Calculated properties

Crystal & Symmetry & Functional & Debye temperature from elastic wave velocities [K] \\
\hline
NaLi$_{2}$BiBr$_{6}$ & R3, No. 146 & GGA-PBEsol & 156.2 \\